Calculated properties

compound, space group, method, formation energy [eV per atom]
ZrNbVN3, Cm, PET-OMAD-S (machine-learned potential), -1.4